We ran HSE06-D3(BJ)//r²SCAN+rVV10 on the reaction C2H3O2* + H2O → AcOH + OH* at a full inhibitor layer of acetic acid (bound by AcOH + OH* → C2H3O2* + H2O; 3.4 per nm²) on amorphous SiO₂ with 4.1 OH/nm² (1.45 nm² cell) (remark: r2SCAN+rVV10 missed its lab check on layers' densities and losses; one patch of a glass that a learned potential made; the saddle covers only part of the step; the slab has a lower form) and found that its activation barrier (from the adsorbed state) is 0.57 eV and its transition-state energy (relative to the separated reactants) is 0.04 eV.
When the reaction SiH2(g) + Cl* → SiH2Cl* (insertion in a surface bond) at a surface Ge atom next to Ge on Cl-covered Si(001)-2×1 (2.36 nm² cell) is calculated with HSE06-D3(BJ)//r²SCAN+rVV10 (remark: not checked against measurements; a lower path may exist), the activation barrier (from the adsorbed state) is 0.03 eV and the reverse barrier is 1.46 eV.
When the etch step (*Si)GeH3 + H2O(g) → *SiH + GeH3(OH)(g) (H2O breaking the last Ge-Si back bond) on Si(111) surface with each topmost Si atom bonded to one H atom (1.15 nm² cell) is calculated with HSE06-D3(BJ)//r²SCAN+rVV10 with a CCSD(T) cluster correction (remark: r2SCAN+rVV10 missed its lab check on barriers), the activation barrier (from the adsorbed state) is 2.05 eV, the transition-state energy (relative to the separated reactants) is 1.94 eV, the reverse barrier (from the adsorbed products) is 1.74 eV and the overall barrier (largest rise from any state to a later one, desorption included) is 2.05 eV.
When the reaction NH2* + Si(nBu)(OH)3 → C4H11O3Si* + NH3 (Si(nBu)(OH)3 = butyltrihydroxysilane) on amorphous Si₃N₄ with 4.3 NH₂ and 4.3 NH per 100 Å² of surface (1.16 nm² cell) is calculated with HSE06-D3(BJ)//r²SCAN+rVV10 (remark: r2SCAN+rVV10 missed its lab check on barriers; its edge-sharing tetrahedra may be unusually reactive; one patch of a glass that a learned potential made; the slab has a lower form), the activation barrier (from the adsorbed state) is 1.19 eV and the transition-state energy (relative to the separated reactants) is -0.35 eV.
We ran r²SCAN+rVV10 on the reaction N-H* + HfCp(OMe)3 → N-Hf(OMe)3* + CpH (HfCp(OMe)3 = (cyclopentadienyl)trimethoxohafnium) on AlN(0001) fully covered by NH₂ and NH₃ in a 3:1 ratio, one per top Al site (1.00 nm² cell) (remark: this method missed its lab check on barriers; a lower path may exist; the polar slab has an unscreened field) and found that its activation barrier (from the adsorbed state) is 1.80 eV and its transition-state energy (relative to the separated reactants) is 1.00 eV.
We ran optB88-vdW//r²SCAN+rVV10 on the reaction O-H* + HfCp2Cl2 → O-Hf(C5H5)2Cl* + HCl (HfCp2Cl2 = dichlorobis(cyclopentadienyl)hafnium) on amorphous Ta₂O₅ with 4.7 OH/nm² (1.27 nm² cell) (remark: r2SCAN+rVV10 missed its lab check on barriers; one patch of a glass that a learned potential made; the slab has a lower form) and found that its activation barrier (from the adsorbed state) is 0.70 eV and its transition-state energy (relative to the separated reactants) is -0.89 eV.
When the reaction SiH3CH3(g) → SiH2CH3* + H* (dissociative adsorption) at the two atoms of one dimer (bare Si and bare Si) on clean Si₀.₂₅Ge₀.₇₅(001)-(2×1) (2.51 nm² cell) is calculated with RPBE//r²SCAN+rVV10 (remark: r2SCAN+rVV10 missed its lab check on barriers; one random arrangement of the alloy), the activation barrier (from the adsorbed state) is 0.18 eV, the transition-state energy (relative to the separated reactants) is 0.35 eV, the reverse barrier is 1.90 eV and the overall barrier (largest rise from any state to a later one) is 0.35 eV.
When the reaction [C2H6N]* + Mo(PhEt)2 → [C2H6N]Mo(PhEt)* + PhEt (Mo(PhEt)2 = bis(ethylbenzene)molybdenum) at a full inhibitor layer of bis(dimethylamino)dimethylsilane (bound by SiMe2(NMe2)2 → SiC4H12N* + C2H6N*; 1.1 per nm²), less one molecule per cell, on bare TiN(100) (1.78 nm² cell) is calculated with r²SCAN+rVV10 (remark: not checked against measurements; from a constrained structure, not a true saddle; its electronic state is in doubt; the true top may be higher), the activation barrier (from the adsorbed state) is 2.15 eV.
When the reaction GeH3CH3(g) → GeH2CH3* + H* (dissociative adsorption) at two bonded surface atoms (bare Ge and bare Ge) on otherwise H-covered Ge(110) (1.36 nm² cell) is calculated with HSE06-D3(BJ)//r²SCAN+rVV10 with a ωB97M-V cluster correction (remark: r2SCAN+rVV10 missed its lab check on barriers), the activation barrier (from the adsorbed state) is 0.90 eV, the transition-state energy (relative to the separated reactants) is 0.38 eV, the reverse barrier is 2.22 eV and the overall barrier (largest rise from any state to a later one) is 0.90 eV.
When the ligand transfer F* + Hhfac → hfac* + HF, which hands hfac to a top Al atom (originally bonded to 2 O and 2 F) on surface-fluorinated α-Al₂O₃(0001), 10.2 F nm⁻² (1.37 nm² cell) is calculated with rev-vdW-DF2//r²SCAN+rVV10 (remark: r2SCAN+rVV10 missed its lab check on barriers; the starting site has a lower form), the activation barrier (from the adsorbed state) is 0.72 eV, the transition-state energy (relative to the separated reactants) is -0.30 eV, the reverse barrier (from the adsorbed products) is 0.24 eV and the overall barrier (largest rise from any state to a later one, desorption included) is 0.72 eV.
We ran optB88-vdW//r²SCAN+rVV10 on the reaction C6H6N* + H2 → aniline + H* at a full inhibitor layer of aniline (bound by aniline → C6H6N* + ½ H2; 2.6 per nm²) on bare Mo(110) (1.54 nm² cell) (remark: r2SCAN+rVV10 missed its lab check on layers' densities and losses; a higher saddle may lie on the way) and found that its activation barrier (from the adsorbed state) is 1.31 eV and its transition-state energy (relative to the separated reactants) is 1.23 eV.
We ran HSE06-D3(BJ)//r²SCAN+rVV10 on the reaction AlCH3(g) + H* → AlH(CH3)* (insertion in a surface bond) at a surface Si atom on H-passivated 4H-SiC(0001) (0.98 nm² cell) (remark: not checked against measurements) and found that its activation barrier (from the adsorbed state) is 0.52 eV, its transition-state energy (relative to the separated reactants) is 0.10 eV, its reverse barrier (from an intermediate) is 1.59 eV and its overall barrier (largest rise from any state to a later one) is 0.52 eV.
When the reaction OctSH → C8H17S* + H* (by S-H scission; OctSH = 1-octanethiol) on bare Cu(111) (1.48 nm² cell) is calculated with optB88-vdW//r²SCAN+rVV10 (remark: r2SCAN+rVV10 missed its lab check on barriers), the activation barrier (from the adsorbed state) is 0.63 eV and the transition-state energy (relative to the separated reactants) is -0.83 eV.